First-principles data

At the r²SCAN+rVV10 level, rhombohedral WTa7 in R-3m shows a modulus of rigidity of 71 GPa and a Young's modulus of elasticity of 192 GPa.

At the r²SCAN+rVV10 level, NaAgO in I4/mmm shows a modulus of rigidity of 21 GPa and a Young's modulus of elasticity of 55 GPa.

According to r2SCAN, monoclinic Ta3Tm2Ge4 in P21/c has a modulus of rigidity of 95 GPa and a Young's modulus of elasticity of 236 GPa.

At the r2SCAN level, hexagonal Mn6YGe6 in P6/mmm shows a modulus of rigidity of 96 GPa and a Young's modulus of elasticity of 233 GPa.

At the r2SCAN level, LiMgIn in P63/mmc shows a modulus of rigidity of 23 GPa and a Young's modulus of elasticity of 58 GPa.

At the r²SCAN+rVV10 level, Rb2Ag2SnTe4 in Fmm2 shows a modulus of rigidity of 13 GPa and a Young's modulus of elasticity of 33 GPa.

At the r2SCAN level, Sr3N2 in Ia-3 shows a modulus of rigidity of 24 GPa and a Young's modulus of elasticity of 62 GPa.

At the r2SCAN level, Tl2Cu2HfS4 in C2/m shows a modulus of rigidity of 24 GPa and a Young's modulus of elasticity of 61 GPa.

At the r2SCAN level, CIPS (CIPS) shows a modulus of rigidity of 16 GPa and a Young's modulus of elasticity of 40 GPa.

According to r²SCAN+U, orthorhombic MnCaNaO4 in Pnma has a modulus of rigidity of 33 GPa and a Young's modulus of elasticity of 86 GPa.

According to PBEsol, Zr3Zn3O in Fd-3m has a modulus of rigidity of 75 GPa and a Young's modulus of elasticity of 191 GPa.

According to r²SCAN+rVV10, trigonal Ag2NaCsTe2 in P-3m1 has a modulus of rigidity of 16 GPa and a Young's modulus of elasticity of 40 GPa.

According to r2SCAN, Ca3TaN3 in Cmcm has a modulus of rigidity of 49 GPa and a Young's modulus of elasticity of 124 GPa.

According to r²SCAN+rVV10, orthorhombic Rb2GeP2 in Ibam has a modulus of rigidity of 10 GPa and a Young's modulus of elasticity of 27 GPa.

According to r2SCAN, tetragonal LaLiF4 in I41/a has a modulus of rigidity of 26 GPa and a Young's modulus of elasticity of 69 GPa.

According to r2SCAN, tetragonal CuNbTi in P4/nmm has a modulus of rigidity of 54 GPa and a Young's modulus of elasticity of 145 GPa.

According to r2SCAN, Ba2ZnWO6 in Fm-3m has a modulus of rigidity of 62 GPa and a Young's modulus of elasticity of 162 GPa.

According to r²SCAN+rVV10, monoclinic ZrHg3Se2Cl6 in P21/c has a modulus of rigidity of 10 GPa and a Young's modulus of elasticity of 27 GPa.

According to r²SCAN+rVV10, hexagonal SnAuLa in P63mc has a modulus of rigidity of 39 GPa and a Young's modulus of elasticity of 101 GPa.

At the r²SCAN+rVV10 level, orthorhombic LiBS3 in Pnma shows a modulus of rigidity of 42 GPa and a Young's modulus of elasticity of 99 GPa.

According to r²SCAN+rVV10, rhombohedral HfCaN2 in R-3m has a modulus of rigidity of 144 GPa and a Young's modulus of elasticity of 344 GPa.

At the r2SCAN level, tetragonal OsBa3O7 in P4/mbm shows a modulus of rigidity of 37 GPa and a Young's modulus of elasticity of 96 GPa.

At the r2SCAN level, orthorhombic Mn3NbHf2 in Amm2 shows a modulus of rigidity of 65 GPa and a Young's modulus of elasticity of 161 GPa.

At the r2SCAN level, SrRh6Si4 in P-6m2 shows a modulus of rigidity of 93 GPa and a Young's modulus of elasticity of 241 GPa.

At the r2SCAN level, SrRhGe2 in Cmcm shows a modulus of rigidity of 30 GPa and a Young's modulus of elasticity of 81 GPa.

According to r²SCAN+rVV10, orthorhombic InZnON in Pca21 has a modulus of rigidity of 46 GPa and a Young's modulus of elasticity of 124 GPa.

According to r2SCAN, Y8ThN6 in R-3 has a modulus of rigidity of 53 GPa and a Young's modulus of elasticity of 135 GPa.

At the r2SCAN level, Mg2AlCr3S8 in R-3m shows a modulus of rigidity of 37 GPa and a Young's modulus of elasticity of 98 GPa.

At the r²SCAN+rVV10 level, NiAs-type BeTe in P63/mmc shows a modulus of rigidity of 17 GPa and a Young's modulus of elasticity of 48 GPa.

At the r²SCAN+rVV10 level, orthorhombic HfAgRbSe3 in Cmcm shows a modulus of rigidity of 24 GPa and a Young's modulus of elasticity of 60 GPa.

At the r2SCAN level, tetragonal Pd6KSe2 in P4/mmm shows a modulus of rigidity of 22 GPa and a Young's modulus of elasticity of 60 GPa.

According to r²SCAN+U, cubic NiMg6O8 in Fm-3m has a modulus of rigidity of 116 GPa and a Young's modulus of elasticity of 279 GPa.